DFT results

magnesium yttrium tin nitride Mg2YSnN in No. 123, neutral missing Y atom, 30-site supercell by r2SCAN → density of states within about 0.4 eV of the Fermi level 0.281 states/eV per atom